{"formula": "AbBcA BaCcB-stacked bilayer Al2Te3 (α-In2Se3 structure) with the tetrahedral sides facing outward", "case": "sites lettered from the bottom, anions in capitals", "xc": "rev-vdW-DF2", "remark": "not checked against measurements; sensitive to the choice of valence shells", "interlayer spacing between the facing atomic planes [Å]": 3.371}
{"formula": "substitutional magnesium on an tungsten site in a-WSi2", "case": "mean over sites", "xc": "PBEsol on r2SCAN geometries", "remark": "not checked against measurements; a learned potential made the glass; sites were chosen for an easy hop of the host's atom", "binding energy to a neighbouring W vacancy (positive if they attract) [eV]": 0.28}
{"formula": "Pt(111) with adsorbed CCHCHC(O)CCHCHC", "xc": "rev-vdW-DF2", "shortest bond from adsorbate C to surface Pt [Å]": 1.98, "longest C-C bond length within the adsorbate [Å]": 1.55, "C-O bond length within the adsorbate [Å]": 1.22}
{"formula": "bare C54-TiSi2(001)", "case": "recoil ejection of Si from the surface, kick along the outward normal to the Si atom, which has 4 Si-Ti and 3 Si-Si bonds to the surface and is outermost, 1.57 nm² cell at 0 K, one trajectory after a recoil of 5.949 eV", "xc": "r2SCAN molecular dynamics", "kinetic energy of the Si along the normal (at 80.44 fs) [eV]": 0.83, "kinetic energy of the Si along the normal (at 107.01 fs) [eV]": 0.45, "kinetic energy of the Si along the normal (at 138.81 fs) [eV]": 0.25}
{"formula": "C_O + H near the interface of amorphous HfO2 on amorphous InGaZn4O7", "case": "0.2 Å into the amorphous HfO2 from interface 1", "xc": "HSE06 hybrid DFT", "remark": "one site in one model; the passivant doesn't stay bonded at the defect", "net spin moment (charge state +4) [μB]": 1, "largest Hirshfeld spin of one atom, on C (charge state +4) [μB]": 0.44}
{"formula": "a shorted capacitor of wurtzite Zn0.67Mg0.33O (0001) between Ti(0001) electrodes", "case": "8 cation planes thick, ordered alloy with zigzag chains of the rarer cation, hcp Ti strained to fit the film, single domain, at the interface that the polarization points away from", "xc": "r2SCAN+rVV10", "remark": "not checked against measurements; an electrode reconstructed; an interface reacted", "distance from the film's outermost cations to the electrode's first plane [Å]": 2.64, "buckling of the electrode's first plane [Å]": 1.73, "Bader charge of the nearer half of the electrode [e/nm²]": 16.22, "mean Bader charge of the film's outermost O [e]": -1.43, "greatest height of the film's O beyond its outermost cations [Å]": 2.86}
{"formula": "4H-SiC(0001) with a single hydrogen atom chemisorbed on each first-layer Si atom", "case": "etch step (*C)3Si• + SF4(g) → (*C)3SiF + SF3(g) (the dangling bond taking F from SF4), 0.98 nm² cell", "xc": "transition-state theory on HSE06-D3(BJ)//r2SCAN+rVV10", "remark": "this method missed its lab check on barriers; on the hexagonally stacked one of this polytype's two terraces; semilocal DFT tends to lower or remove radicals' barriers", "log10 of the rate of crossing the barrier in s⁻¹ (from the gas at 1 Torr, per free site, 25 °C)": -3.0, "log10 of the rate of crossing the barrier in s⁻¹ (from the gas at 1 Torr, per free site, 250 °C)": -0.6, "log10 of the rate of crossing the barrier in s⁻¹ (from the gas at 1 Torr, per free site, 600 °C)": 0.9, "log10 of the rate constant of crossing the barrier in s⁻¹ (from the adsorbed state, 25 °C)": 2.6, "log10 of the rate constant of crossing the barrier in s⁻¹ (from the adsorbed state, 250 °C)": 7.1, "log10 of the rate constant of crossing the barrier in s⁻¹ (from the adsorbed state, 600 °C)": 9.5}
{"formula": "thermal ALD of NbSi2 on Si-terminated NbSi2(10-12) from NbCl5, then SiH2I2", "case": "doses: 10 Pa for 2 s then 100 Pa for 10 s, with 5 s purges", "xc": "a mean-field microkinetic model on RPBE//rev-vdW-DF2 (worse than guessing on published processes)", "remark": "this model missed its lab check; some by-products' volatility is assumed; saturation is unsure, as dense layers rebuild the surface; no growth of NbSi2; that may be false, as this functional puts deposition too far uphill; the amount may depend on the film's assumed reach", "net Nb growth per cycle (400 °C) [atoms/nm²]": 0.049, "net Si growth per cycle (400 °C) [atoms/nm²]": 0.099}
{"formula": "hydroxylated monoclinic HfO2(-111) surface (2.3 terminal OH/nm², 2.3 bridging OH/nm²)", "case": "surface Hf atom (bonded to 6 O, and to Cl of the adsorbate; 2.0 Å below the adsorbate-free surface's top heavy atom; one of 3 alike) beside the adsorbed product of the step O-H* + WCl5 → O-WCl4* + HCl, coverage 0.76 per nm²", "xc": "HSE06 ΔSCF on r2SCAN+rVV10 geometries", "remark": "its lab check passed, but had no case like this; the product may have lower forms; less sure for a transition metal in a compound", "core-level Hf 4f7/2 binding-energy shift (relative to the substrate's own line) [eV]": 0.32}
{"formula": "Al/Cu-terminated η2-CuAl(001) slab (axes b < c < a) with adsorbed CH3O", "case": "1.23 nm² cell", "xc": "rev-vdW-DF2", "remark": "not checked against measurements", "mean formation energy per adsorbate (0.8 per nm², against CH4(g), H2O(g) and H2(g)) [eV]": -0.40}
{"formula": "ordered In0.5Ga0.5As", "case": "As primary knock-on atom (PKA), CuAu-ordered zinc blende structure, bonded to 2 Ga and 2 In, 144-atom cell at 0 K, kicked along [1 -0.47 -0.69], 56° from pointing at a bonded neighbour, on a line that passes 1.2 Å from the In atom 4.8 Å ahead", "xc": "r2SCAN molecular dynamics", "remark": "not checked against measurements; from the kinematics of one head-on collision with a free atom", "minimum H ion energy to give the threshold recoil (for any lasting damage) [eV]": 239, "minimum He ion energy to give the threshold recoil (for any lasting damage) [eV]": 64.9, "minimum B ion energy to give the threshold recoil (for any lasting damage) [eV]": 28.4, "minimum F ion energy to give the threshold recoil (for any lasting damage) [eV]": 19.4, "minimum Ar ion energy to give the threshold recoil (for any lasting damage) [eV]": 13.8, "minimum As ion energy to give the threshold recoil (for any lasting damage) [eV]": 12.5}
{"formula": "molybdenum monocarbide", "sg": "P-6m2", "case": "Fe diffusion by exchange with a vacancy, on Mo's site, paired with a vacancy of Mo", "xc": "PBEsol on r2SCAN geometries", "magnetic moment of Fe (at the transition state) [μB]": 0}
{"formula": "a shorted capacitor of polar (Pca21) ZrO2 (001) between W(110) electrodes", "case": "8 cation planes thick, bcc W strained to fit the film, abrupt single-domain model, polarization counted from cubic fluorite, with 1/2 O added for each outermost cation at its top interface, polarized away from the top interface", "xc": "RPBE on r2SCAN+rVV10 geometries", "remark": "not checked against measurements", "shift of the top interface's electron barrier from the stoichiometric interface's [eV]": -0.07}
{"formula": "amorphous oxide with a metal composition of In:Ga:Zn = 2:1:2", "case": "Ga atom (bonded to 4 O; 2.69 Å from the defect) at an O vacancy holding one H (charge -1; as H on metal; the missing O was bonded to 1 In, 1 Ga and 1 Zn; nearest metals Ga at 1.5 Å, Zn at 1.9 Å, In at 2.0 Å, Zn at 3.4 Å and Zn at 3.7 Å)", "xc": "r2SCAN meta-GGA", "remark": "not checked against measurements; a learned potential made the glass; it may ionize in a larger cell; metals trap two of the electrons, and in HSE06 such forms are almost never as stable as charge +1; without the cell's charged background, about 0.2 eV higher per unit of positive charge; with the core hole its sign may differ", "initial-state Ga 1s binding-energy shift (relative to its element's mean in the defect-free film) [eV]": 0.26, "initial-state Ga 1s binding-energy shift (relative to the same atom without the defect) [eV]": 0.20}
{"formula": "nickel adatom on ruthenium (10-10)", "xc": "GGA-PBEsol", "distance to the nearest Ru atom (at the easiest hop's saddle) [Å]": 2.25, "height above the clean surface's outermost atom (at the easiest hop's saddle) [Å]": 1.44, "Bader charge (at the easiest hop's saddle) [e]": 0.03, "magnitude of its Hirshfeld spin moment (at the easiest hop's saddle) [μB]": 0.00}
{"formula": "H2 adsorbed on the Rh(211) surface precovered with 15.0 × 10^14 H atoms/cm²", "case": "1.07 nm² cell", "xc": "rev-vdW-DF2", "remark": "a rough estimate, and no saddle", "energy to press the molecule through the layer, relative to the gas [eV]": 0.12}
{"formula": "pristine Al(100) after an uptake of 6.3 F atoms nm⁻²", "case": "recoil ejection of F from the surface, kick along the outward normal to the F atom, which has 1 F-Al bond to the surface and is outermost, 1.27 nm² cell at 0 K", "xc": "r2SCAN molecular dynamics", "remark": "this method missed its lab check on differences between elements' cohesive energies", "threshold recoil energy [eV]": 8.03, "ratio of the threshold recoil energy to the frozen-atom removal energy": 1.12}
{"formula": "OH-functionalized amorphous InGaZnO4 (6.9 groups/nm²)", "case": "reaction O-H* + SnBr4 → O-SnBr3* + HBr (first ligand exchange), 1.16 nm² cell", "xc": "HSE06-D3(BJ)//r2SCAN+rVV10", "remark": "one patch of a glass that a learned potential made", "computed gap of the thin slab with its surface states (before the step) [eV]": 3.01, "highest occupied level of the slab (before the step, relative to vacuum) [eV]": -6.69, "lowest unoccupied level of the slab (before the step, relative to vacuum) [eV]": -3.68}
{"formula": "the reaction N2O* → NO* + N* on Ir(111) precovered with 2.9 CH2CHCH2 per nm²", "case": "1.03 nm² cell", "xc": "harmonic transition-state theory on optB88-vdW//rev-vdW-DF2", "remark": "the same calculation in rev-vdW-DF2 missed its lab check on clean surfaces' barriers; the barrier may be far too high, as the path may not begin at the reactant's lowest pose", "log10 of the forward rate constant in s⁻¹ (200 °C)": 4.0, "log10 of the forward rate constant in s⁻¹ (300 °C)": 5.5, "log10 of the forward rate constant in s⁻¹ (400 °C)": 6.6, "log10 of the backward rate constant in s⁻¹ (300 °C, per site at unit coverages)": -3.3, "log10 of the reaction probability per collision from the gas (300 °C, if the layer doesn't block it)": -2.5}
{"formula": "zinc-blende GaAs", "sg": "F-43m", "case": "As on Ga's site next to Zn on Ga's site, in its lowest form at each charge", "xc": "DD-r2SCAN", "lowest principal value of the elastic dipole (positive if it expands the crystal) (charge -1, Fermi level at the valence band top) [eV]": 1.9, "middle principal value of the elastic dipole (positive if it expands the crystal) (charge -1, Fermi level at the valence band top) [eV]": 5.8, "highest principal value of the elastic dipole (positive if it expands the crystal) (charge -1, Fermi level at the valence band top) [eV]": 6.3}
{"formula": "single O atom inserted into amorphous Ta50C25N25", "case": "in one cell, at the highest saddle of the easiest endless path, with nearby atoms Ta 1.92, Ta 2.01, Ta 2.09 Å away, without zero-point energy", "xc": "RPBE on rescaled r2SCAN geometries", "remark": "not checked against measurements; a saddle's energy may be too low, if the glass itself settled; a most stable site has a host atom moved to another place, and a lower one may have been missed; for H in metallic glasses such barriers are mostly above the measured ones; a learned potential made the glass", "activation energy of diffusion [eV]": 2.80}
{"formula": "monoclinic zirconium oxide", "case": "substitutional Fe on the Zr site, net spin 5 μB at charge +1 and 4 μB at charge 0", "xc": "HISS", "remark": "the spin is unsure; a lower electronic state was found; such values missed their lab check", "vertical emission energy if radiative (electron capture at charge +1) [eV]": 3.35}
{"formula": "Cl diffusion in fcc Au (bulk)", "xc": "RPBE", "remark": "the same calculation in r2SCAN missed its lab check", "activation energy including any defect formation [eV]": 0.68}
{"formula": "alpha-germanium", "case": "S-vacancy pair (S_Ge–V_Ge), at the measured lattice, charge -1, spin 1/2, about Cs symmetry", "xc": "DD-PBE0 on HSE06 geometries", "remark": "probably depends on the cell's size; sensitive to the k-mesh", "net spin on all the Ge atoms [electrons]": 0.99, "net spin on all the S atoms [electrons]": 0.01}
{"formula": "MoSi2", "sg": "I4/mmm", "case": "dissolved V, rich limits set by the pure elements or spontaneous vacancies, ignoring other compounds", "xc": "RPBE on r2SCAN geometries", "remark": "the same calculation in r2SCAN missed its lab check; may not be converged with the cell's size; this route is in doubt", "equilibrium activation energy of diffusion by Mo vacancies, from its most stable site (Mo-rich) [eV]": 9.40, "equilibrium activation energy of diffusion by Mo vacancies, from its most stable site (Si-rich) [eV]": 8.02}
{"formula": "amorphous In-Ga oxide (In:Ga = 2:1)", "case": "Ga atom (bonded to 5 O at 1.86 to 2.01 Å), defect-free, quenched sample 4", "xc": "r2SCAN meta-GGA", "remark": "such values missed their lab check; a learned potential made the glass", "quadrupole coupling C_Q of ⁷¹Ga [MHz]": -15.8, "field-gradient asymmetry η": 0.26}
{"formula": "O vacancy with added H near the interface of SiO2 on relaxed Si0.25Ge0.75(001)", "case": "0.0 Å into the amorphous SiO2 from interface 1", "xc": "TASK", "remark": "one site in one model; a metastable level in HSE06; the same calculation in HSE06 missed its lab check", "transition level above valence band of Si0.25Ge0.75 (+1/0) [eV]": 0.37}
{"formula": "magnesia", "sg": "Fm-3m", "case": "Sc-Ti pair (Sc_Mg–Ti_Mg), charge +1, spin 1, about C2v symmetry, nucleus: Ti with 6 O at 2.13 to 2.16 Å, part of the defect and with the most spin", "xc": "HSE06 hybrid DFT", "net spin on the atom (in its Voronoi cell) [electrons]": 1.558, "net s spin on the atom (in its PAW sphere) [electrons]": 0.009, "net p spin on the atom (in its PAW sphere) [electrons]": 0.012, "net d spin on the atom (in its PAW sphere) [electrons]": 1.474}
{"formula": "amorphous In-Ga-Zn oxide (In:Ga:Zn = 3:1:1)", "case": "O atom (bonded to 2 In and 1 Zn; to 2 In and 2 Zn without the defect; 3.37 Å from the defect) at an O vacancy (charge 0; the missing O was bonded to 2 In and 2 Zn; nearest metals Zn at 1.5 Å, In at 1.9 Å, In at 2.3 Å, Zn at 2.3 Å and Zn at 3.5 Å)", "xc": "LAK on r2SCAN geometries", "remark": "such values missed their lab check; a learned potential made the glass; it may ionize in a larger cell; the sign means little, as η is near 1", "quadrupole coupling C_Q of ¹⁷O [MHz]": -3.10}
{"formula": "non-crystalline In-Zn oxide of metal composition In:Zn = 1:2", "case": "O atom (bonded to 4 Zn; 3.46 Å from the defect) at an O vacancy with one H 2.4 Å away (charge -1; as H on metal; the missing O was bonded to 2 In and 2 Zn; the metals nearest to the vacant site are In at 1.8 Å, Zn at 2.2 Å, In at 2.4 Å, Zn at 2.4 Å and Zn at 3.5 Å)", "xc": "LAK on r2SCAN geometries", "remark": "such values missed their lab check; a learned potential made the glass; it may ionize in a larger cell; metals trap two of the electrons, and in HSE06 such forms are almost never as stable as charge +1", "quadrupole coupling C_Q of ¹⁷O [MHz]": 1.90}
{"formula": "amorphous oxide with a metal composition of In:Ga:Zn = 10:1:1", "case": "O atom (bonded to 3 In and 1 Ga; 3.26 Å from the defect) at an O vacancy (charge 0; the missing O was bonded to 4 In; nearest metals In at 1.8 Å, In at 2.0 Å, In at 2.4 Å, In at 2.7 Å and In at 3.9 Å)", "xc": "r2SCAN meta-GGA", "remark": "such values missed their lab check; a learned potential made the glass", "quadrupole coupling C_Q of ¹⁷O [MHz]": -2.31, "field-gradient asymmetry η": 0.47}
{"formula": "model of the nitrided Si(001)–SiO2 interface", "case": "N atom (bonded to 3 Si at 1.73 to 1.83 Å; 3.2 Å from the defect's centre; 0.3 Å into the amorphous SiO2 from the interface) at a Si dangling bond (backed by three Si) with N in place of the Si (charge 0; 1.8 Å into the Si from the interface) in a stack", "xc": "HSE06 ΔSCF", "remark": "atoms' shifts narrowly missed their lab check; one small model of the interface", "core-level N 1s binding-energy shift (relative to the same atom without the defect) [eV]": 0.10}